When Li2ZnGe3 (P63mc) is calculated with PBE, the ρ is 4.63 g/cm³, the formation energy ΔEcp relative to the most competing phases is 18 meV per atom, the crystal binding energy relative to isolated atoms is 2.80 eV/atom and the DOS at the Fermi level is 0.184 per eV per atom.
We ran r2SCAN+U on monoclinic cobalt niobium oxide (CoNbO4) (C2/m) and found that its ρ is 5.08 g/cm³ and its formation energy ΔEcp relative to the most competing phases is 48 meV per atom.
We ran r2SCAN on cubic cesium platinum iodide (Cs6PtI) (Fm-3m) and found that its ρ is 2.47 g/cm³, its crystal binding energy relative to isolated atoms is 1.79 eV/atom and its DOS at the Fermi level is 0.52 per eV per atom.
In experiments on Pr2O2Se (hexagonal, P-3m1), the density is 6.65 g/cm³. When Pr2O2Se (Amm2) is calculated with PBE, the ρ is 6.00 g/cm³ and the formation energy ΔEcp relative to the most competing phases is 38 meV per atom.